First-principles data

With r²SCAN, we obtain for a regular N atom (as a self-trapping site) near the interface of SiO2 on Si3N4 (6.2 Å deep in the a-Si3N4 layer measured from interface 2, bonded to 3 Si) (remark: one site in one model; shallow levels aren't counted) an only stable charge state within the gap of amorphous Si3N4 of 0.00 e.